formula  symmetry  case  method  remark  result
MgSb₂O₆  P4₂/mnm  nitrogen-on-oxygen substitution (site 1 of 2), 1 in 24  PBE  -  M_tot per cell 1 μ_B; largest local spin magnetic moment μ_spin 0.934 μ_B
tetragonal BaSnF₄  -  -  PBE+D3(BJ)  -  m_e* 0.65 m_e
InGaAl₂Sb₄  Cm  (010) slab, 6.6 Å film  PBE+D3  doubtful: it includes the strain energy of another functional's geometry  E_surf 0.67 J m-2
In₂WO₆  P4₂/mnm  (001) slab, 19.3 Å film  WC  -  CBM depth below vacuum 3.48 eV
WSeTe  R3m  atomically thin sheet, 3 layers  B3LYP  doubtful  VBM depth below vacuum 3.77 eV
CdMgO₂  R3̄m  -  r2SCAN  -  V/N 11.2 Å^3/atom
ZrSnS₄  P2/m  -  PET-MAD-S 1.6+D3(BJ) (machine-learned potential)  -  Hill shear modulus 21.66 GPa; VRH-averaged elastic modulus E 53.97 GPa; Poisson's ratio (Hill) 0.246
Ti₂N₂O  Cc  (010) slab, 5.1 Å film  r2SCAN  -  VBM depth below vacuum 6.09 eV
Fe₂Co₃PtNi₂  Pmmm  -  PBEsol  -  a-axis length 3.584 angstrom; cell parameter along the b axis 3.598 angstrom; unit cell dimension c 6.993 angstrom
Mg₄AsBr₃Cl₂  P6̄2m  -  LDA  -  formation energy -1.48 eV/atom
Au  -  (111) film, about 12 Å thick  PBE  -  E_vac − E_F 5.22 eV
Mg2TiGeO6  R3  neutral Ti-on-Ge antisite, 40-atom cell, from the pure elements  r2SCAN  doubtful: it includes the strain energy of another functional's geometry  defect formation enthalpy ΔH_f -4.69 eV
In₃PAsSb  P3m1  (112̄0) slab, 8.7 Å film  HSEsol  -  CBM depth below vacuum 3.80 eV
ZrVCo₂Si₂  Pmn2₁  -  PBE  -  formation energy -0.69 eV/atom
Al₂InGaO₆  P3̄m1  (101̄0) slab, 8.2 Å film  HSE06@PBE  -  calculated minimum vertical band gap 3.500 eV
BaN₂  C2/c  (010) slab, 4.4 Å film  optB88-vdW  -  E_vac − E_F 1.50 eV